First-principles data

formula	space group	measured	functional	result
La2ScPt4Al3	P-4m2	-	r2SCAN	Sc NQCC (absolute value) 18.9 MHz; Sc NQR frequency ν_NQR (highest line) 4.06 MHz
HgTl intermetallic	Pm-3m, #221	-	r2SCAN	wavelength of the reflectance dip 500 nm; reflectance at the dip minimum 24 %
SrMnAl11 intermetallic	C2/m, #12	-	r2SCAN	maximum local spin magnetic moment μ_spin within a sphere 2.84 μ_B
lithium magnesium niobium oxide (Li3Mg2NbO6)	Fddd, #70	-	r2SCAN	n(Nb 4d) per atom summed over filled states 2.6; mean energy of the filled niobium 4d states measured from the valence band edge -3.52 eV; n(O 2p) per atom summed over filled states 5.2; mean energy of the filled oxygen 2p states measured from the valence band edge -1.83 eV
TiV2Sb	Ama2	-	r2SCAN	maximum local spin magnetic moment μ_spin within a sphere 1.27 μ_B; energy of the most stable non-altermagnetic spin configuration with respect to the most stable altermagnetic one -24 meV per magnetic atom
sodium indium plutonium fluoride (Na2InPuF8)	Pmmm, #47	-	r2SCAN	electron band mass 10.00 m₀
CoNi9Pt2	P4/mmm	-	r2SCAN	mean Bader effective charge QB of Co 0.24 e; mean Bader effective charge QB of Ni 0.13 e; mean Bader effective charge QB of Pt -0.69 e
Ca2Bi intermetallic	I4/mmm, #139	-	r²SCAN+rVV10	mean Bader effective charge QB of Ca 1.28 e; mean Bader effective charge QB of Bi -2.13 e
strontium calcium rhodium oxide (SrCa2RhO6)	P21/c, #14	-	r²SCAN shifted to the HSE06 gap	refractive index nb at 589 nm 3.12; refractive index for 589 nm light polarised at an angle of 3° to the a-axis 3.49; refractive index (589 nm, nearly ⊥ ab plane) 3.53
chalcopyrite LiInTe2	I-42d	band gap 1.46 eV (chalcopyrite)	HSE06	calculated Eg^dir 2.32 eV; calculated electronic band gap Eg with SOC included 2.02 eV; calculated minimum direct band gap with spin-orbit coupling 2.02 eV
LaGa2Al6 intermetallic	P4/mmm, #123	-	r2SCAN	interband ε2 at 3 eV 16; interband ε2 at 5 eV 3.7
CaMgGa6 intermetallic	Pmm2, #25	-	r2SCAN	L* value 86; CIE 1976 a* coordinate 0.00; yellowness (b*) -1; C* 1